First-principles data

| crystal | symmetry | case | experimental value | method | result |
|---|---|---|---|---|---|
| Ti5Ni3Li4O16 | P2/m, #10 | (101) facet | - | r2SCAN+U | E_surf 1.08 J/m2 |
| kesterite ZnAg2GeS4 | - | temperature: 300 | - | HSE06 | component of the lattice thermal conductivity tensor along c at 300 K (DFT-HSE06, BTE) 1.02 W/m-K |
| AlYC | Cmcm, #63 | (150) facet | - | r2SCAN | E_surf 1.36 J/m2 |
| Ge5Te6 | R-3m, #166 | (0001) facet | - | r2SCAN | E_surf 0.06 J/m2 |
| LiNbO3-type ZnTiO3 | R3c | - | ZnTiO3 (R-3): band gap 3.1 eV | HSE06 | calculated E_g (direct) 4.65 eV |
| SnSiTe3 | P-31m, #162 | - | - | r2SCAN+rVV10 | formation energy -0.19 eV per atom |
| Zr4BaTe8 | P-3m1, #164 | spin-orbit: if heavy | - | the Boltzmann equation for a metal (on r2SCAN's electron-phonon coupling, with PBEsol's spin-orbit correction) | intrinsic (phonon-limited) resistivity ρ_e-ph at T = 300 K (r²SCAN plus SOC correction, if any) 128.80 micro-ohm cm; phonon contribution to the resistivity at T = 300 K along the best-conducting axis 86.45 micro-ohm cm; ratio of the largest to the smallest principal resistivity 73.53; conduction-electron mean free path at 300 K calculated with r2SCAN plus any correction for spin-orbit interaction 3.3 nm; Drude momentum relaxation time of electrons at 300 K in r2SCAN, with any spin-orbit coupling correction included 6.2 fs; line resistivity at 8 nm linewidth and 300 K (square cross-section, r2SCAN with any spin-orbit coupling correction) 106.6 micro-ohm cm |
| PdCs2Cl6 | Fm-3m, #225 | - | - | r2SCAN+rVV10 | formation energy -1.53 eV per atom |